Calculated properties

crystal & system & method & remark & result \\
\hline
GeSe in non-crystalline form & reaction Ge-Ge + CH3OH → Ge-OCH3 + H-Ge of one molecule with one Ge-Ge bond, one 2.52 Å bond taken as a low-TS, low-product site, its attacked Ge bound to 3 Se and 1 Ge and its leaving Ge bound to 2 Se and 2 Ge at 96°, 102° and 140° to the bond & r2SCAN+rVV10 & a learned potential made the glass; a higher saddle may lie on the way & computed gap of the cell at Γ (at the transition state) 0.86 eV \\
GaN(0001), with NH2 on three in four of the top Ga atoms and NH3 on the rest, after adsorbing 1.9 HCl per nm² & removal of one surface atom as NH3(g), 1.05 nm² cell & HSE06//r2SCAN+rVV10 & not checked against measurements; a rebuilt layer, which a real surface needn't reach; an upper bound; the polar slab has an unscreened field & removal energy (at the easiest site found, with any ligands taken from the surface) 0.32 eV \\
GaP & F$_{\mathrm{P}}$, μ$_{i}$ = μ$_{i}$(pure element) for every species & HSE06 & not checked against measurements & formation energy with Fermi level at valence band top (charge -2) 3.46 eV \\
an Al vacancy near the interface of pseudomorphic Al0.5Ga0.5N on GaN(0001) & 1.6 Å into the Al0.5Ga0.5N from interface 1, the Ga face, (0001), of GaN against Al0.5Ga0.5N, at a site bonded to 4 N & HISS & one site in one model; the defect moves or rebonds away from this site; the same calculation in HSE06 missed its lab check & transition level above valence band of GaN (+4/+3) 0.42 eV; transition level above valence band of GaN (+3/0) 1.13 eV \\
the reaction RuH2(PF3)4* → RuH2(PF3)3* + PF3* on Ru(0001) precovered with 7.5 O per nm² & 1.59 nm² cell & optB88-vdW//rev-vdW-DF2 & the same calculation in rev-vdW-DF2 missed its lab check on clean surfaces' barriers; an adsorbed state may be short-lived; it may split as it lands; an earlier saddle may be higher; further bonds break past the saddle & activation barrier from the adsorbed reactant 0.21 eV \\
In-Ga-Zn oxide (amorphous, 2:1:3 metal atomic ratio) & O atom (bonded to 2 In and 2 Zn; 3.08 Å from the defect) at an O vacancy holding two H (charge +2; as one H on metal and a hydroxyl; the missing O was bonded to 3 In and 1 Zn; nearest metals In at 2.0 Å, Zn at 2.3 Å, In at 2.4 Å, In at 2.8 Å and Zn at 2.8 Å) & r²SCAN & not checked against measurements; a learned potential made the glass; without the cell's charged background, about 0.2 eV higher per unit of positive charge; with the core hole its sign may differ & initial-state O 1s binding-energy shift (relative to its element's mean in the defect-free film) 0.37 eV; initial-state O 1s binding-energy shift (relative to the same atom without the defect) 0.08 eV \\
gaseous Fe(acac)3 & name: tris(acetylacetonato)iron & ωB97X-D3(BJ) & - & zero-point energy 9.297 eV \\
hydroxylated m-HfO$_{2}$ ($\bar{1}$11) with 2.3/nm² terminal OH and 2.3/nm² bridging OH, subsequently modified by replacing OH with Cl (3.1/nm²) & recoil ejection of HfCl2 from the surface, outward-normal kick to the whole HfCl$_{2}$ group incl. shared ligands, 5 Hf-O and 3 Cl-Hf bonds to the surface, Hf 1.83 Å below the highest atom, 1.31 nm² cell, 0 K, one trajectory, 18.42 eV recoil, departing fragment = kicked atoms plus ligands that stayed on them, minus any that broke away & r2SCAN molecular dynamics & - & force pulling the departing fragment back (at 14.8 fs) 6.70 eV/Å; force pulling the departing fragment back (at 29.8 fs) 6.94 eV/Å; force pulling the departing fragment back (at 46.3 fs) 5.25 eV/Å; force pulling the departing fragment back (at 65.8 fs) 4.32 eV/Å; force pulling the departing fragment back (at 88.3 fs) 4.53 eV/Å; force pulling the departing fragment back (at 116.8 fs) 3.90 eV/Å \\
clean Pt(111) & one impact of a neutral 4 eV Xe atom, impact at 45° to the surface normal on a slab at 0 K, incoming line at perpendicular distances of 1.61 and 0.84 Å from two uppermost Pt atoms, depth positive below the highest host atom and negative above & r2SCAN molecular dynamics & one trajectory, not a mean & depth of the projectile (at 1.3 fs) -4.35 Å; depth of the projectile (at 27.2 fs) -3.90 Å; depth of the projectile (at 53.7 fs) -3.43 Å; depth of the projectile (at 80.1 fs) -2.97 Å; depth of the projectile (at 107.1 fs) -2.52 Å; depth of the projectile (at 130.4 fs) -2.23 Å \\
amorphous InGaZnO4 (cooled at 3 K/ps) & O atom (bonded to 2 In and 2 Zn; 2.62 Å from the defect) at an O vacancy holding one H (charge -1; as H on metal; the missing O was bonded to 2 In and 2 Zn; nearest metals In at 1.7 Å, Zn at 1.9 Å, In at 2.1 Å, Zn at 2.4 Å and Ga at 3.4 Å) & r²SCAN & such values missed their lab check; a learned potential made the glass; it may ionize in a larger cell; metals trap two of the electrons, and in HSE06 such forms are almost never as stable as charge +1 & quadrupole coupling C_Q of ¹⁷O 2.37 MHz; field-gradient asymmetry η 0.71 \\
SiO$_{2}$ on the polar planes of GaN & O atom (bonded to 2 Si at 1.63 Å with an angle of 139°; 2.1 Å from the defect's centre; 4.7 Å into the amorphous SiO2 from the interface at the N face (000-1) of GaN) at an O vacancy (charge 0; 4.1 Å into the amorphous SiO2 from the interface at the N face (000-1) of GaN) in a stack & r2SCAN ΔSCF on HSE06 geometries & atoms' shifts narrowly missed their lab check; one small model of the interface & core-level O 1s binding-energy shift (relative to the mean line inside the amorphous SiO2 without the defect) -0.24 eV \\
2H-phase MoSe$_{2}$ (P63/mmc) with 2.08% Ge-for-Se substitution (dopant concentration 6.7×10²⁰ cm⁻³) & bulk layered structure, periodically repeated neutral impurities, r2SCAN+rVV10 lattice of the pure host, spin-orbit coupling not included & LAK on r2SCAN+rVV10 geometries & not checked against measurements; the valence band edge is ill-defined & computed mean energy of the Ge p level in the gap (above the valence band edge) 0.46 eV; computed bottom of the Ge p level in the gap (above the valence band edge) 0.40 eV; computed top of the Ge p level in the gap (above the valence band edge) 0.57 eV; filling of the Ge p level in the gap 0.0 %; share on Ge of the Ge p level in the gap 28 % \\
a-SiO$_{2}$-coated a-InGaZnO$_{4}$ (model structure 2) & O vacancy (charge 0; 2.9 Å into the amorphous SiO2 from the interface; nearest its centre are O at 2.6 Å, O at 2.6 Å and O at 2.7 Å) in a stack & PBEsol on HSE06 geometries & atoms' shifts narrowly missed their lab check; one small model of the interface; includes a wider rearrangement of the stack; atoms move off their sites; the carrier is trapped on other atoms nearby & initial-state Si 2p binding-energy shift caused by the defect (one atom 3.0 Å from the defect's centre) -0.27 eV; initial-state O 1s binding-energy shift caused by the defect (one atom 3.0 Å from the defect's centre) 0.15 eV; initial-state O 1s binding-energy shift caused by the defect (one atom 3.1 Å from the defect's centre, the lower in value of 2 sorts there) -0.39 eV; initial-state O 1s binding-energy shift caused by the defect (one atom 3.1 Å from the defect's centre, the higher in value of 2 sorts there) 0.11 eV; initial-state O 1s binding-energy shift caused by the defect (one atom 3.3 Å from the defect's centre) -0.15 eV; initial-state Si 2p binding-energy shift caused by the defect (one atom 3.3 Å from the defect's centre) -0.49 eV \\
amorphous Ga-Zn-O with Ga:Zn = 2:1 & O atom (bonded to 2 Ga; to 3 Ga without the defect; 3.10 Å from the defect) at interstitial H (charge -1; as H on metal; nearest metals Ga at 1.6 Å, Zn at 2.1 Å, Ga at 2.3 Å, Ga at 2.9 Å and Ga at 3.1 Å) & r²SCAN & such values missed their lab check; a learned potential made the glass; usually not the lowest form at this charge; includes a lasting rearrangement of the glass & quadrupole coupling C_Q of ¹⁷O 5.24 MHz; field-gradient asymmetry η 0.88 \\
bare Rh(111) & ordered monolayer of the carboxylic acid C12H24O3 (R-COOH → RCOO* + ½ H2, R = 11-hydroxyundecyl), 4.02 molecules per nm², 1 per cell & rev-vdW-DF2 & this kind of calculation missed its lab check; such tilts were far too large & tilt of the tails from the surface normal 46 degrees \\
In-Ga-Zn oxide (amorphous, 4:1:1 metal atomic ratio) & In atom (bonded to 5 O and 1 H; to 5 O without the defect; 2.29 Å from the defect) at an O vacancy holding one H (charge -1; as H on metal; the missing O was bonded to 3 In; nearest metals In at 2.0 Å, In at 2.1 Å, In at 2.3 Å, In at 3.1 Å and In at 3.3 Å) & HSE06 on r2SCAN geometries & such values missed their lab check, which had only other elements; a learned potential made the glass; metals trap two of the electrons, and in HSE06 such forms are almost never as stable as charge +1; includes a lasting rearrangement of the glass & quadrupole coupling C_Q of ¹¹⁵In 234 MHz \\